Simulation summary

[r²SCAN] Sb4AlP2As3 (space group I-4m2): average DOS within approximately ±0.2 eV of the Fermi level = 0.369 states/eV per atom
[PW91] PdFe3 (space group Cmmm): average DOS within approximately ±0.2 eV of the Fermi level = 1.017 states/eV per atom, avg. Fermi velocity vF = 2.475 10⁵ m/s, spin polarization near EF = -66.52 %, maximum site-projected spin moment = 2.702 Bohr magnetons
[LDA] Li2CuAs (space group Fm-3m): average DOS within approximately ±0.2 eV of the Fermi level = 0.295 states/eV per atom, avg. Fermi velocity vF = 6.062 10⁵ m/s
[r²SCAN] CuNi3 (space group Pm-3m), at 8 GPa (remark: doubtful): average DOS within approximately ±0.2 eV of the Fermi level = 0.859 states/eV per atom, spin polarization near EF = -63.54 %
[GGA-PBEsol] Mn2Ni4InGa (space group R-3m), -3.6% uniaxial strain along [1-100], other dimensions held: average DOS within approximately ±0.2 eV of the Fermi level = 0.629 states/eV per atom, spin polarization near EF = -25.17 %, maximum site-projected spin moment = 3.276 Bohr magnetons, tension-positive uniaxial stress = -11.81 GPa
[GGA-PBEsol] CrV4N5 (space group R-3m), at 8 GPa: average DOS within approximately ±0.2 eV of the Fermi level = 0.730 states/eV per atom, spin polarization near EF = -1.36 %, maximum site-projected spin moment = 1.982 Bohr magnetons
[GGA-PBEsol] zirconium thallium carbide (space group P6_3/mmc): average DOS within approximately ±0.2 eV of the Fermi level = 0.291 states/eV per atom
[GGA-PBEsol] ordered Hf0.6Zr0.4C (space group R-3m), -1% uniaxial strain along [0001]: average DOS within approximately ±0.2 eV of the Fermi level = 0.146 states/eV per atom, elastic strain energy = 1.619 meV atom⁻¹, tension-positive uniaxial stress = -4.082 GPa
[LDA] GaAlCO (space group P3m1), at 5 GPa (remark: doubtful: the average over energy may be far from the value at the Fermi level itself, and can even change the other way): average DOS within approximately ±0.2 eV of the Fermi level = 0.123 states/eV per atom
[LDA] ordered Nb0.25Ta0.75 (space group Cmmm), on the lattice of NbW3: average DOS within approximately ±0.2 eV of the Fermi level = 1.301 states/eV per atom, avg. Fermi velocity vF = 4.898 10⁵ m/s
[optB88-vdW] NbPF (space group P-6m2): average DOS within approximately ±0.2 eV of the Fermi level = 0.425 states/eV per atom
[r²SCAN] SrCaRu2O6 (space group I-42m): average DOS within approximately ±0.2 eV of the Fermi level = 0.293 states/eV per atom, spin polarization near EF = -92.86 %, maximum site-projected spin moment = 1.457 Bohr magnetons
[GGA-PBEsol] CdAgCu (space group Imma), +2% biaxial strain in the (010) plane, other dimensions held: average DOS within approximately ±0.2 eV of the Fermi level = 0.352 states/eV per atom, elastic strain energy = 8.242 meV atom⁻¹, average in-plane stress (tensile positive) = 3.985 GPa
[r²SCAN] TiNbMo2 (space group Imm2), +1.6% uniaxial strain along [100]: average DOS within approximately ±0.2 eV of the Fermi level = 0.823 states/eV per atom, avg. Fermi velocity vF = 4.268 10⁵ m/s, elastic strain energy = 2.672 meV atom⁻¹, tension-positive uniaxial stress = 3.585 GPa
[GGA-PBE] Ag2PdSn (space group Pm), +1.6% uniaxial strain along [100], other dimensions held: average DOS within approximately ±0.2 eV of the Fermi level = 0.380 states/eV per atom, elastic strain energy = 1.403 meV atom⁻¹, tension-positive uniaxial stress = 1.476 GPa
[GGA-PBEsol] ordered W0.25Mo0.75N (space group Fmm2), -0.8% uniaxial strain along [010]: average DOS within approximately ±0.2 eV of the Fermi level = 0.545 states/eV per atom, elastic strain energy = 1.128 meV atom⁻¹, tension-positive uniaxial stress = -4.532 GPa
[GFN1-xTB (tight binding)] TaSi4C3Ge2 (space group P3m1): average DOS within approximately ±0.2 eV of the Fermi level = 0.413 states/eV per atom
[r²SCAN] Pd (space group Fm-3m): average DOS within approximately ±0.2 eV of the Fermi level = 2.147 states/eV per atom, avg. Fermi velocity vF = 2.789 10⁵ m/s
[GGA-PBEsol] W2GeSi3 (space group Amm2), -2.25% biaxial strain in the (001) plane, other dimensions held (remark: doubtful): average DOS within approximately ±0.2 eV of the Fermi level = 0.118 states/eV per atom
[GGA-PBE] cobalt(II) telluride (space group P6_3/mmc): average DOS within approximately ±0.2 eV of the Fermi level = 0.926 states/eV per atom, avg. Fermi velocity vF = 3.483 10⁵ m/s
[rev-vdW-DF2] PtTe (space group R-3m), -1.2% biaxial strain in the (10-10) plane: average DOS within approximately ±0.2 eV of the Fermi level = 0.483 states/eV per atom, avg. Fermi velocity vF = 7.970 10⁵ m/s, elastic strain energy = 1.972 meV atom⁻¹, average in-plane stress (tensile positive) = -1.112 GPa
[LDA] CoNi3B2 (space group Fmm2), +1.5% biaxial strain in the (001) plane: average DOS within approximately ±0.2 eV of the Fermi level = 0.743 states/eV per atom, spin polarization near EF = -14.98 %, maximum site-projected spin moment = 0.591 Bohr magnetons
[GGA-PBEsol] RhCu2Al3 (space group Fmm2): average DOS within approximately ±0.2 eV of the Fermi level = 0.381 states/eV per atom
[GGA-PBEsol] cupric sulfide (space group P4_2/mmc), +1.6% uniaxial strain along [100]: average DOS within approximately ±0.2 eV of the Fermi level = 0.380 states/eV per atom, avg. Fermi velocity vF = 6.400 10⁵ m/s, elastic strain energy = 0.753 meV atom⁻¹